Calculated properties

| formula | system | functional | remark | ¹⁷O quadrupole coupling C_Q (eQV_zz/h) [MHz] |
|---|---|---|---|---|
| amorphous In-Ga-Zn-O (In:Ga:Zn = 3:1:1) | O atom (bonded to 3 In and 1 Zn; 2.81 Å from the defect) at an O vacancy holding one H (charge +1; as H on metal; the missing O was bonded to 2 In and 2 Zn; nearest metals Zn at 2.0 Å, In at 2.1 Å, In at 2.4 Å, Zn at 2.6 Å and Zn at 3.1 Å) | LAK on r2SCAN geometries | such values missed their lab check; a learned potential made the glass | 2.16 |
| amorphous InGaZnO₄ | O atom (bonded to 1 In and 3 Zn at 1.97 to 2.13 Å), defect-free, quenched sample 5 | r2SCAN with semicore states | such values missed their lab check; a learned potential made the glass | 0.94 |